compound; symmetry; system; theory; remark; result; measured
InSiPS; Cmc21; -; DFT-HSE06; -; "minimum direct CB1–CB2 splitting near the CBM (HSE06, up to 5 eV) 0.45 eV; limited electron density-of-states effective mass (HSE06) 0.57 m_0"; -
Ga3AlTeSe3; Cm; -; r2SCAN+D4; -; average volume per atom 26.4 A^3/atom; -
lithium barium indium telluride LiBaInTe2; R3m; -; DFT-r2SCAN; -; "density ρ 4.57 g/cm3; energy above the convex hull of competing phases 111 meV/atom; cohesive energy per atom 3.30 eV per atom"; -
Bi4Ti3O12 (bismuth titanate); R-3; -; r2SCAN+U; -; "modulus of elasticity in shear 82 GPa; Young's modulus (Y) 210 GPa"; -
PdAu2Si2Se6; Pbam; temperature: 900, bands: hse06, carriers: holes, doping: 19; r2SCAN's bands fitted to HSE06's (with spin-orbit coupling); -; electronic band gap used (HSE06 hybrid functional, spin-orbit effects included) 2.11 eV; -
WON; P21/c; -; DFT-r2SCAN; -; enthalpy of formation -1.28 eV per atom; -
Ni(ClO3)2 (nickel chlorate); P21; temperature: 300; Boltzmann equation in the hybrid HSE06; without scattering by spins; "κl,avg (HSE06, T = 300 K) 0.94 W/(m·K); lattice contribution to the thermal conductivity at room temperature, minimized over direction (Boltzmann equation, HSE06 hybrid functional) 0.57 W/(m·K); lattice thermal conductivity anisotropy ratio κ_max/κ_min at room temperature (BTE, HSE06) 2.09"; -
ordered Ga0.5Al0.5Sb; I-42d; carriers: electrons; full matrix elements in PBEsol, on HSE06's bands; -; electron mobility calculated with full electron–phonon matrix elements 1400 cm2/V·s; -
barium zinc nitride Ba2ZnN2; I4/mmm; -; DFT-HSE06; -; theoretical VBM–CBM gap 1.27 eV; -
SnBi2Sb2; P-3m1; -; DFT-r2SCAN; -; "minimum plasma frequency over all directions 2.13 eV; maximum directional plasma frequency ωp,max 2.33 eV; a-axis plasma frequency 2.33 eV; plasma frequency ωp along b 2.33 eV; intraband plasma frequency for c-axis polarisation 2.13 eV; vF (rms) 6.21 10⁵ m/s"; -
CdGeS; Imm2; -; G0W0 with spin-orbit coupling; -; theoretical VBM–CBM gap 0.81 eV; -
ZrSe3 (zirconium triselenide); P21/m; -; r2SCAN+rVV10; -; enthalpy of formation -1.24 eV per atom; -
Ti-Nb-Cu compound TiNb2Cu; P4/nmm; (110) facet; DFT-r2SCAN; -; γ_surf 2.04 J/m2; -
SrLaZrTaO4N2; P21; -; DFT-HSE06; -; "ε_inf 5.46; lowest optical phonon frequency ω_opt(Γ) 75 1/cm; top of the phonon spectrum at Γ with the LO–TO correction applied 917 1/cm"; -
Cs2WO2F4; C2/c; -; DFT-r2SCAN; -; "density ρ 5.37 g/cm3; energy above the convex hull of competing phases -74 meV/atom; cohesive energy per atom 4.96 eV per atom"; -
MgAl2O4 (magnesium aluminum oxide); Fd-3m; temperature: 300; Boltzmann equation in PET-MAD, on a structure that the potential relaxed and DFT didn't; -; "fractional contribution of the wave-like channel to κph at room temperature from the BTE using a machine-learning potential (MLP) 3.38 %; proportion of heat-carrying phonon scattering due to 4-phonon interactions at room temperature (Peierls-Boltzmann equation, machine-learning force field) 2.2 %; mean free path above which phonons carry half of the heat at room temperature (Boltzmann transport, machine-learned potential) 69.8 nm; lattice contribution to the a-axis thermal conductivity at room temperature (MLFF + BTE) 33.72 W/(m·K); b-axis lattice thermal conductivity at room temperature (machine-learned interatomic potential, phonon BTE) 33.72 W/(m·K); κL,c(300 K) from MLIP + phonon BTE 33.72 W/(m·K)"; thermal conductivity = 14.6 W/(m K) (spinel, 298 K), thermal conductivity = 15.1 W/(m K) (spinel, ceramic)